r2SCAN+rVV10 gives Y4Se3 (R-3m) an average Bader charge of Y of 1.27 e and an average Bader charge of Se of -1.70 e.

r2SCAN+rVV10 gives monoclinic barium pyroselenite (C2/c, no. 15) an average Bader charge of Ba of 1.69 e, an average Bader charge of Se of 2.03 e and an average Bader charge of O of -1.15 e.